According to rVV10, a S atom occupying a Se lattice site (next to 1 Bi and 2 Sb) in Bi3Sb3Se2Te7 (space group Cm) (site fraction 1/6) has a substitution energy E_sub of -0.07 eV.
According to r2SCAN+rVV10, a neutral Cu-on-Co antisite in CoCuAl6 (space group Pmmm) (32-atom cell, from the pure elements) has a ΔEf of 0.49 eV.
According to SevenNet-l3i5 (machine-learned potential), a Sb atom occupying a P lattice site in tetragonal H6PNO4 (site fraction 1/4) (remark: doubtful: it relaxed to a cell whose proportions differ from the given one's by over 8%) has a substitution energy E_sub of 4.63 eV.
According to r2SCAN meta-GGA, intermetallic NbW2Mo8 (space group C2/m) has a V/N of 15.9 Å³ per atom.
At the DFT (PBEsol) level, Na substituting for Pb (site 1 of 2) in Pb3SnSe4 (space group Cmmm) (1 in 12) shows a unit-cell parameter a of 8.512 Å, a b lattice parameter of 12.10 Å, a lattice constant c of 4.283 Å, an avg. dopant–NN distance (6 neighbors) of 3.054 Å and a per-atom volume change ΔV/V0 of -1.130 %.
According to r2SCAN meta-GGA, the (100) surface of Zn3S2Te (space group Imm2) (9.9 Å film) has a CBM depth below vacuum of 3.30 eV.
According to DFT (PBEsol), MgIrZn2 (space group I-4m2) has a lowest q = 0 optical phonon frequency ν_opt (minus sign if imaginary) of 116.8 cm⁻¹.
According to DFT (PBEsol), hafnium copper germanide (Hf2CuGe) (space group P2_1/m) has a compression modulus of 148 GPa.
According to r2SCAN+SOC, Cu4C4N4TeSeS2 (space group Cm) (remark: doubtful: it includes the strain energy of another functional's geometry) has an enthalpy of mixing ΔH_mix from the Pm end members Cu2C2N2SeS and Cu2C2N2TeS of 1.656 meV per atom.
At the r2SCAN meta-GGA level, an intermetallic TiIr2RhAl4(11-20) slab (space group R-3m) (4.3-Å-thick slab) (remark: not the ground state) shows a WF of 4.59 eV.
According to r2SCAN+rVV10, a Fe atom occupying a Co lattice site in intermetallic NbRuCoAg (space group Pmmm) (site fraction 1/8) has a substitution energy E_sub of 0.14 eV.
At the SevenNet-l3i5 (machine-learned potential) level, Zr2Nb3TaGe4 (space group Pm) shows a ΔHf of -0.57 eV/atom.
According to MACE-MPA-0+D3(BJ) (machine-learned potential), a Te atom occupying an As lattice site (site 3 of 3) in Ga5InPAs5 (space group P2) (site fraction 1/10) has a substitution energy E_sub of 0.15 eV.
At the DFT (PBEsol) level, a Ru atom occupying a Fe lattice site in intermetallic MnFe2Al (space group I4/mmm) (site fraction 1/16) shows a unit-cell parameter a of 3.976 Å, a lattice constant c of 5.613 Å, an avg. dopant–NN distance (8 neighbors) of 2.475 Å and a per-atom volume change ΔV/V0 of 1.250 %.
According to HSE06 hybrid DFT, Ga substituting for Ir in Ca4IrO6 (space group R-3c) (1 in 4) (remark: doubtful: it includes the strain energy of another functional's geometry) has a substitution energy E_sub of -2.03 eV.
According to PET-MAD-S 1.6 (machine-learned potential), the neutral Rh vacancy (site 2 of 3) in lanthanum rhodium gold arsenide (La2Rh4AuAs3) (space group P-4m2) (30 atoms per supercell, pure elements as reference) has a ΔEf of 1.25 eV.
At the DFT (PBEsol) level, barium palladium copper antimonide (BaPdCuSb2) (space group P4/nmm) shows a lowest q = 0 optical phonon frequency ν_opt (minus sign if imaginary) of 23.24 cm⁻¹.
According to HSE06 hybrid DFT, neutral As on the Sb site (site 2 of 2) in ordered AlAs0.75Sb0.25 (space group P3m1) (simulation box of 64 atoms) has a calculated widest band gap in the vicinity of the Fermi level of 1.214 eV and a calculated occupied-unoccupied gap of 1.214 eV.
According to OFR2, Sc2SiS (space group R-3m) has a N(E) within ~0.2 eV of EF of 0.290 states/eV per atom and a Fermi velocity averaged over the Fermi surface of 4.537 10⁵ m/s.
According to DFT (PBEsol), an intermetallic SrAuBi(11-20) slab (space group P6_3mc) (4.8-Å-thick slab) has a surface energy of 0.67 J/m².
According to r2SCAN meta-GGA, a W atom occupying a Ta lattice site in intermetallic Ta3Fe (space group Pm-3n) (site fraction 1/24) has a N(E) within ~0.4 eV of EF of 0.665 states/eV per atom.
According to r2SCAN meta-GGA, the (110) surface plane of scandium copper tin sulfide (ScCuSnS3) (space group Cmc2_1) (3.6-Å-thick slab) has a surface energy of 0.46 J/m².
According to OFR2, a Zn atom occupying a Ga lattice site in intermetallic ScAuGa (space group P-62m) (16.7% Zn doping) (remark: doubtful) has a N(E) within ~0.4 eV of EF of 0.352 states/eV per atom.
At the r2SCAN+rVV10 level, an O atom occupying a S lattice site (site 1 of 3) in titanium indium sulfide (Ti3InS6) (space group P-3m1) (site fraction 1/24) shows a N(E) within ~0.4 eV of EF of 0.367 states/eV per atom.